Computed values

| compound | space group | system | functional | result |
|---|---|---|---|---|
| hexagonal Sc2In | P63/mmc | (11-20) surface plane, 5.1 Å thick film | DFT-PBE | average nearest-neighbor distance ⟨d_NN⟩ 3.029 Å; slab thickness d between the centres of the outermost atoms 3.084 Å; separation of the closest pair of atoms 2.997 Å |
| monoclinic BiSbSe3 | C2/m | two-dimensional structure, 2-layer-thick film | PBE+D3(BJ) | average nearest-neighbor distance ⟨d_NN⟩ 2.699 Å; thickness excluding van der Waals radii 16.10 Å; average spacing between neighboring layers 9.202 Å |
| monoclinic Ga2Al3P2As3 | Cm | (010) surface plane, 5.9 Å thick film | DFT-PBEsol | average nearest-neighbor distance ⟨d_NN⟩ 2.377 Å; slab thickness d between the centres of the outermost atoms 4.476 Å; separation of the closest pair of atoms 2.325 Å |
| 2H-MoTe2 | P63/mmc | two-dimensional structure, 4-layer-thick film | rev-vdW-DF2 | average nearest-neighbor distance ⟨d_NN⟩ 2.732 Å; thickness excluding van der Waals radii 24.86 Å; average spacing between neighboring layers 7.078 Å |
| alpha-CsSO2F | Pnma | (010) surface plane, 6.3 Å thick film | DFT-PBEsol | average nearest-neighbor distance ⟨d_NN⟩ 1.863 Å; slab thickness d between the centres of the outermost atoms 5.221 Å; separation of the closest pair of atoms 1.468 Å |
| alpha-NaVO3 | - | (001) surface plane, 11.2 Å thick film | DFT-PBE | average nearest-neighbor distance ⟨d_NN⟩ 1.822 Å; slab thickness d between the centres of the outermost atoms 10.01 Å; separation of the closest pair of atoms 1.633 Å |
| HfSn | P213 | (001) surface, 8.4 Å film | DFT-PBEsol | average nearest-neighbor distance ⟨d_NN⟩ 2.901 Å; slab thickness d between the centres of the outermost atoms 6.522 Å; separation of the closest pair of atoms 2.882 Å |
| orthorhombic BaCaZr2O6 | Imm2 | (100) surface plane, 8.8 Å thick film | DFT-PBEsol | average nearest-neighbor distance ⟨d_NN⟩ 2.100 Å; slab thickness d between the centres of the outermost atoms 7.608 Å; separation of the closest pair of atoms 1.903 Å |